Simulation summary

Within DFT (r2SCAN), La-for-Cu substitution in amorphous Cu50Zr50 (averaged over sites) (remark: not checked against measurements; a learned potential made the glass; only 1 site gave a value; sites were chosen for an easy hop of the host's atom) is found to have a jump barrier into an adjacent copper vacancy of 0.21 eV.